Calculated properties

Task: estimate the r2SCAN+rVV10 result for C18H18SiSn (P-1).
Answer: minimum C–H interatomic distance 1.08 angstrom, shortest C–C distance 1.39 angstrom, minimum Si–H interatomic distance 1.48 angstrom and minimum Sn–C interatomic distance 2.15 angstrom

Q: What does HSE06 give for NaLi2Mn(CO3)(PO4) (P-1)?
A: The calculated direct band gap is 5.40 eV.

Task: estimate the r2SCAN result for NiPt2Au (P4mm).
Answer: minimum Ni–Pt interatomic distance 2.57 angstrom, minimum Ni–Au interatomic distance 2.68 angstrom and shortest Pt–Pt distance 2.78 angstrom

Task: estimate the r2SCAN shifted to the HSE06 gap result for CuAuS4 (P2/c).
Answer: calculated optical absorption onset relative to Eg 0.45 eV, absorption threshold for vertical transitions at α = 10 μm⁻¹ 1.28 eV, direct-transition absorption coefficient α(589 nm) 52 per μm and theoretical maximum power conversion efficiency of a 0.5 μm thick solar cell from direct absorption 15.4 %

Q: What does r2SCAN+rVV10 give for K4P4S12Si (C2/c)?
A: The zz component of the Si electric-field-gradient tensor in its principal axis system is -1.36 ×10²¹ V/m² and the asymmetry parameter of the electric field gradient at Si is 0.53.

Q: What does r2SCAN give for BaRhZn3 (Imma)?
A: The minimum Rh–Zn interatomic distance is 2.44 angstrom and the minimum Ba–Zn interatomic distance is 3.46 angstrom.

Task: estimate the r2SCAN result for the Mg-Zr-In compound MgZrIn2 (Cmmm).
Answer: (ρλ)_max (worst transport axis) 25.4 ×10⁻¹⁶ Ω m²

Task: estimate the r2SCAN result for the titanium tungsten boride TiWB (Cmcm).
Answer: DOS at EF with SOC 0.47 per eV per atom and atomization energy per atom with SOC 6.75 eV/atom

Task: estimate the r2SCAN result for the Mg-Cu-Ga compound MgCu2Ga (P63/mmc).
Answer: compression modulus 97 GPa

Task: estimate the r2SCAN result for the Sc-Nb-Fe compound ScNbFe (Amm2).
Answer: magnetisation μ0M 0.25 T and DOS spin polarization at EF 0.0 %

Task: estimate the r2SCAN+rVV10 result for Sr3AsN (Pm-3m).
Answer: conduction-band effective mass 0.36 m_e

Q: What does r2SCAN give for Ti8Bi2Sb (C2/m)?
A: The Bader volume averaged over Ti sites is 14.9 Å^3, the Bader volume averaged over Bi sites is 29.7 Å^3 and the Bader volume averaged over Sb sites is 28.1 Å^3.

Task: estimate the r2SCAN+rVV10 shifted to the HSE06 gap result for C11H20Cl2GeN2 (Cc).
Answer: static refractive index n(0) 1.70, high-frequency relative permittivity 2.91, real part of the complex refractive index at 589 nm 1.74, Δn (long-wavelength limit) 0.091, birefringence Δn at 589 nm 0.097 and Abbe number 31

Task: estimate the r2SCAN result for the Yb-Sn compound YbSn (P4/mmm).
Answer: R at λ = 450 nm 51 %, R at λ = 550 nm 51 %, R at λ = 633 nm 53 % and R at λ = 650 nm 55 %

Q: What does r2SCAN give for the Y-Ir-Ga compound Y4Ir2Ga (R-3m)?
A: The enthalpy of formation is -0.77 eV/atom.

Task: estimate the HSE06 result for CuSbSnTe3 (P21/m).
Answer: calculated Eg (with SOC) 0.00 eV